Calculated properties

Within LDA, Cs3TaS4 (I-43m) is found to have a formation energy of -1.35 eV atom⁻¹.
Ba2SeH2 (I4/mmm) was studied in SCAN0, where its calculated band gap Eg equals 3.88 eV.
Sc3CuRh2Ga3 (P-62m) was studied in r2SCAN, where its calculated band gap Eg equals 0.00 eV.
Within PBEsol, InGaPSb (Pmm2) (+3% uniaxial strain along [100]) (remark: without LO-TO splitting) is found to have a highest optical phonon frequency at Γ of 303 1/cm.
Within r²SCAN+SOC, chalcopyrite ZnSnSb2 is found to have an atomic volume of 31.6 A^3/atom.
Within r2SCAN, In5Al3P5As3 (P3m1) is found to have a lattice parameter a of 4.102 Å, a length of lattice vector c of 27.07 Å, a density of 4.356 g cm⁻³ and a mean nearest-neighbour distance of 2.490 Å.
Within r2SCAN, scheelite-type BaWO4 (I4_1/a) is found to have an atomic volume of 16.9 A^3/atom.
Within LDA, SbSI (C2/m) is found to have a formation energy of -0.55 eV atom⁻¹. When SbSI (phase not stated) is measured, the formation enthalpy is -25.4 kcal/mol, or -0.367 eV/atom (vapour pressure measurement).
KAuTe2 (P4/mbm) was studied in PBEsol, where its calculated minimum direct band gap equals 0.906 eV.
Within HSE06, TlCdInI2Br4 (C2) is found to have an atomic volume of 38.2 A^3/atom.
Pd2Co5NiGe4 (Fmm2) was studied in PBEsol, where its polycrystalline P-wave velocity equals 5.032 km/s, its polycrystalline transverse sound velocity equals 2.055 km/s and its elastic Debye temperature θD equals 297.4 K.
Within vdW-DF-cx, NaYRuH6 (F-43m) (under biaxial strain of -2.4% in the (111) plane) is found to have a calculated minimum direct band gap of 2.579 eV.
Within r2SCAN, Al2NP (P-4m2) (-2.4% uniaxial strain along [100]) is found to have an atomic volume of 14.6 A^3/atom.
Within r2SCAN, TaVMoCu (F-43m) is found to have a magnetic moment of 0.26 Bohr magnetons per atom.
Ag3NiIn2 (Pm) was studied in LDA (remark: doubtful), where its electronic density of states near the Fermi level (within about 0.4 eV) equals 0.410 states/eV per atom.
NaMoTl2F6 (Fm-3m) (under biaxial strain of +2% in the (111) plane) was studied in r²SCAN+rVV10, where its maximum spin magnetic moment on a single atom equals 1.959 Bohr magnetons, its strain energy Es equals 2.662 meV atom⁻¹ and its avg. in-plane stress (+ = tension) equals 1.348 GPa.